When the Nb4Ta2C3 (110) surface (space group C2/m) (film thickness 9.2 Å) is calculated with DFT-r2SCAN, the γ_surf is 3.39 J m⁻².
We ran PBE+D2 on a free-standing 2D crystal of 3R-MoTe2 (space group R3m) (layer count 1) and found that its cleaving energy is 0.48 J m⁻².
We ran DFT-PBEsol on the L10 NiPd (110) surface (space group P4/mmm) (film thickness 7.5 Å) and found that its γ_surf is 2.10 J m⁻².
We ran DFT (LDA) on a neutral hafnium-site vacancy in HfPtS2Se2 (space group Pm) (24 atoms per supercell, pure elements as reference) (remark: doubtful: it includes the strain energy of another functional's geometry) and found that its defect formation energy is 7.55 eV.
We ran DFT-PBEsol on the (100) surface of MnP-type NiSi (space group Pnma) (5.0 Å film) (remark: doubtful: it includes the strain energy of another functional's geometry) and found that its γ_surf is 2.54 J m⁻².
We ran DFT-PBEsol on a sheet of Ta2WS6 and found that its E_f is -1.02 eV/atom.
When the delafossite LaCuO2 (11-20) surface (film thickness 5.8 Å) is calculated with DFT-r2SCAN, the IP is 3.34 eV.
We ran SCAN on CsScBr3 (space group Pm-3m) and found that its E_f is -1.96 eV/atom.
We ran DFT-r2SCAN on Mg2Zn4S3Te3 (space group Cm) and found that its average volume per atom is 25.2 Å³ per atom.
When ordered CdTe0.25S0.75 (space group P-43m) is calculated with HSE06@PBE, the calculated energy band gap is 1.58 eV.
We ran DFT-PBE on the ordered ZnS0.5Te0.5 (11-20) surface (space group R3m) (film thickness 8.2 Å) and found that its mean nearest-neighbor separation is 2.390 Å, its slab thickness between the outermost nuclei is 7.082 Å and its minimum atomic pair distance r_min is 2.291 Å.
We ran DFT-r2SCAN on the (100) surface of Tl2CdGeTe4 (space group I-42m) (8.3 Å film) and found that its γ_surf is 0.18 J m⁻².
When the MgSiN2 (11-20) surface (space group R-3m) (film thickness 5.7 Å) is calculated with DFT (LDA) (remark: doubtful: it includes the strain energy of another functional's geometry), the γ_surf is 2.29 J m⁻².
We ran DFT-PBEsol on Na3BSeS2 (space group C2/c) and found that its effective mass of electrons is 1.18 m_0.
We ran PET-OMat-S (machine-learned potential) on Fe substituting for Ni (site 1 of 2) in CoNi3Si8 (space group Cmmm) (1 in 6) and found that its ΔE_sub is -0.20 eV.
We ran PET-OMat-S+D3(BJ) (machine-learned potential) on a neutral yttrium antisite on the lanthanum site in LaYAl2O6 (space group R32) (40 atoms per supercell, pure elements as reference) and found that its defect formation energy is 0.01 eV.
When a gallium atom occupying a silicon lattice site in ordered Ge0.75Si0.25 (space group P-4m2) (sublattice concentration 1/16) is calculated with DFT-r2SCAN (remark: doubtful), the ΔE_sub is 0.06 eV.
When the EuIn2Bi2 (10-10) surface (space group P-3m1) (film thickness 4.6 Å) is calculated with DFT-PBEsol, the γ_surf is 0.61 J m⁻².
When a rhenium atom occupying a tungsten lattice site in NbWS2Te2 (space group P-6m2) (sublattice concentration 1/4) is calculated with LAK (remark: doubtful: the cells may differ in a second way, such as a distortion that only some of them made, so their differences needn't come from the stated change), the electronic density of states near the Fermi level (within about 0.4 eV) is 0.533 states/eV per atom.
We ran PBE+D3(BJ) on LaZrBr2 (space group R3m) and found that its average volume per atom is 28.8 Å³ per atom.
We ran DFT-PBE on a neutral antimony-site vacancy in a sheet of SbP (supercell of 32 atoms at an in-plane biaxial strain of +4.5%) and found that its thickness between the outermost atoms is 2.909 Å, its mean outward displacement of first-shell atoms from the defect site is 0.085 Å and its largest atomic shift in the host crystal is 0.670 Å.
We ran r²SCAN+D4 on In4S3 (space group Pnnm) and found that its effective mass of electrons is 0.18 m_0.
We ran DFT (LDA) on a free-standing 2D crystal of GeSb2Se4 (space group R3m) (layer count 1) and found that its E_f is -0.17 eV/atom.
We ran PBEsol+D3(BJ) on a free-standing 2D crystal of LiBiCl2Br2 (space group Cmmm) (layer count 1) and found that its cleaving energy is 0.37 J m⁻².